a-SiO2 with an OH site density of 4.1 sites/nm², reaction O-H* + HfCp(NMe2)3 → O-Hf(NMe2)3* + CpH (HfCp(NMe2)3 = (cyclopentadienyl)tris(dimethylamido)hafnium), supercell area of 1.45 nm² by HSE06-D3(BJ)//r2SCAN+rVV10 (remark: not checked against measurements; includes a surface proton's move; one patch of a glass that a learned potential made; the slab has a lower form) -> reaction energy (from the separated reactants to the adsorbed products) -1.14 eV, reaction energy (from the separated reactants to the separated products) -0.76 eV, desorption energy of the gaseous product 0.38 eV
a-Ta2O5 with an OH site density of 4.7 sites/nm², reaction BuPO3H2 → PC4H10O3* + H* (BuPO3H2 = butylphosphonic acid), supercell area of 1.27 nm² by rev-vdW-DF2//r2SCAN+rVV10 (remark: not checked against measurements; one patch of a glass that a learned potential made; the slab has a lower form) -> reaction energy (from the separated reactants to the adsorbed products, with the surface annealed) -2.34 eV
clean (0001) surface of ruthenium, reaction MoCl5 → MoCl4* + Cl* at a full inhibitor layer of aniline (bound by aniline → C6H6N* + ½ H2; 1.9 per nm²), supercell area of 1.57 nm² by optB88-vdW//r2SCAN+rVV10 (remark: not checked against measurements; other bonds change too; the inhibitors move aside, over an unknown barrier) -> reaction energy (from the separated reactants to the adsorbed products) -4.70 eV
MoO(NH3)Cl2(ad) → MoO(HCl)(NH2)Cl(ad) step on the Mo/N termination of β-Mo2N(001) by r2SCAN+rVV10//rev-vdW-DF2 (remark: this method puts whole depositions too far uphill) -> reaction energy (each species adsorbed separately) 1.57 eV
W(C6H6)2(ads) → W(C6H6)(ads) + C6H6(ads) on Si-terminated t-WSi2(112) by RPBE//rev-vdW-DF2 (remark: this method puts whole depositions too far uphill) -> reaction energy (each species adsorbed separately) -3.16 eV
the reaction CH3CH* → CH2CH* + H* on Sc/Si-terminated ScSi(010) (axes c < a < b) by r2SCAN+rVV10//rev-vdW-DF2 (remark: not checked against measurements) -> reaction energy (each species adsorbed separately) -0.40 eV
clean (110) surface of molybdenum, reaction Mo(CO)6 → Mo(CO)5* + CO* at a full inhibitor layer of butanoic acid (bound by nPrCOOH → C4H7O* + O* + ½ H2; 3.9 per nm²), less one molecule per cell,, supercell area of 1.54 nm² by rev-vdW-DF2//r2SCAN+rVV10 (remark: not checked against measurements) -> reaction energy (from the separated reactants to the adsorbed products) -1.02 eV
organosilicate glass (SiCOH) with CH2 as a quarter of its bridges (modelled as Si32C16O48H32), reaction Si-O + HBr → Si-Br + H-O of one molecule with one Si-O bond, mean over 3 typical bonds by rev-vdW-DF2 on r2SCAN+rVV10 geometries (remark: the same calculation in r2SCAN+rVV10 missed its lab check on reaction energies; the glass is a bond-switching model; at some sites the attacked bond doesn't fully break) -> reaction energy (from the free gas and the empty glass, negative if favourable) 1.05 eV
the reaction Rh(chd)* + O* → Rh* + cyclo[CH(O)CH2CH2CHCHCH]* on Rh(111), chd: 1,3-cyclohexadiene by rev-vdW-DF2 (remark: this method puts whole depositions too far uphill) -> reaction energy (each species adsorbed separately) 0.60 eV
clean (110) surface of tungsten, reaction BuSH → SBu* + H* (by S-H scission; BuSH = butanethiol), supercell area of 1.13 nm² by RPBE//r2SCAN+rVV10 (remark: not checked against measurements) -> reaction energy (from the separated reactants to the adsorbed products) -2.27 eV
organosilicate glass (SiCOH) with CH3/Si = 1/3 (Si30C10O55H30 model), reaction Si-O + HCl → Si-Cl + H-O of one molecule with one Si-O bond, site selected as typical, Si–O distance 1.63 Å, first shell of 3 O and 1 C for the attacked Si and 2 Si for the leaving O, Si–O–Si = 144° by rev-vdW-DF2 on r2SCAN+rVV10 geometries (remark: the same calculation in r2SCAN+rVV10 missed its lab check on reaction energies; the glass is a bond-switching model) -> reaction energy (from the free gas and the empty glass, negative if favourable) 1.05 eV
the reaction CHCHCHCHCHCH* → CHCHCHCHCHC* + H* on Ni(111) by optB88-vdW//rev-vdW-DF2 (remark: not checked against measurements) -> reaction energy (each species adsorbed separately) 0.00 eV
cyclo[CH(SiI2)CHCHCHCH](ads) → cyclo[CH(SiI)CHCHCHCH](ads) + I(ads) over Si-terminated NbSi2 (10-12) by RPBE//rev-vdW-DF2 (remark: not checked against measurements; a bond is so stretched that an adsorbate may be little more than its pieces) -> reaction energy (each species adsorbed separately) -0.51 eV
the reaction iPr-amd* → CH3CH(CH3)NC(CH3)NC(CH3)CH3* + H* on Cu(111), iPr-amd: N,N'-diisopropylacetamidinate by rev-vdW-DF2 (remark: not checked against measurements) -> reaction energy (each species adsorbed separately) 0.65 eV
a-Al2O3 with an OH site density of 7.2 sites/nm², reaction O-H* + MoCl5 → O-MoCl4* + HCl at a full inhibitor layer of methanesulfonic acid (bound by MeSO3H + OH* → CH3SO3* + H2O; 3.6 per nm²), supercell area of 1.11 nm² by HSE06-D3(BJ)//r2SCAN+rVV10 (remark: not checked against measurements; a surface atom is drawn up, over an unknown barrier; one patch of a glass that a learned potential made; other bonds change too; the slab has a lower form) -> reaction energy (from the separated reactants to the adsorbed products) -0.17 eV, reaction energy (from the separated reactants to the separated products) -0.83 eV
reaction Al(Me-amd)* → Al* + Me-amd* on Al-terminated θ-CuAl2(001), Me-amd: N,N'-dimethylacetamidinate by rev-vdW-DF2 (remark: this method puts whole depositions too far uphill) -> reaction energy (each species adsorbed separately) -0.28 eV